First-principles data

r²SCAN ΔSCF gives an added Si atom (bonded to 8 Mo at 2.50 to 2.96 Å; 0.3 Å into the electrode from the electrode's outer plane) at Si on Mo's site (0.3 Å into the electrode from the electrode's outer plane) in a stack of Mo(110)/a-Al$_2$O$_3$/Mo(110) stack with 6.2 extra O atoms per nm² (remark: atoms' shifts narrowly missed their lab check; one small model of the interface; the stack has a lower, rebuilt form) a Si 2p core-electron binding energy (CEBE) from the Fermi level, with one-line calibration to experiment of 99.15 eV.
LAK ΔSCF on r²SCAN geometries gives an added Si atom (bonded to 1 O at 1.68 Å and 3 N at 1.78 to 1.88 Å; 0.5 Å outside the electrode's outer plane) at Si on Ti's site (0.5 Å outside the electrode's outer plane) in a stack of TiN(001)–monoclinic HfO$_2$(010)–TiN(001) sandwich structure (remark: atoms' shifts narrowly missed their lab check; one small model of the interface; the stack has a lower, rebuilt form; the oxide's binding energies are probably too high) a Si 2p core-electron binding energy (CEBE) from the Fermi level, with one-line calibration to experiment of 102.06 eV.
r²SCAN ΔSCF predicts that an added Si atom (bonded to 3 O at 1.64 to 1.73 Å and 1 W at 2.68 Å; 2.0 Å into the monoclinic HfO2(010) from the electrode's outer plane) at Si on Hf's site (2.0 Å into the monoclinic HfO2(010) from the electrode's outer plane) in a stack of monoclinic HfO$_2$(010) film with W(110) top and bottom electrodes and 5.6 × 10¹⁴ cm⁻² of extra oxygen (remark: atoms' shifts narrowly missed their lab check; one small model of the interface; includes a wider rearrangement of the stack; the oxide's binding energies are probably too high) has a Si 2p core-electron binding energy (CEBE) from the Fermi level, with one-line calibration to experiment of 101.53 eV.
LAK ΔSCF on r²SCAN geometries predicts that a Si atom (bonded to 3 O at 1.62 to 1.68 Å and 1 Si at 2.46 Å; 1.4 Å from the defect's centre; 3.5 Å into the amorphous SiO2 from the electrode's outer plane) at an O vacancy (3.9 Å into the amorphous SiO2 from the electrode's outer plane) in a stack of amorphous SiO$_2$ sandwiched between TiN(001) electrodes with 1.7 additional O atoms/nm² (remark: atoms' shifts narrowly missed their lab check; one small model of the interface; the oxide's binding energies are probably too high) has a Si 2p core-electron binding energy (CEBE) from the Fermi level, with one-line calibration to experiment of 102.68 eV.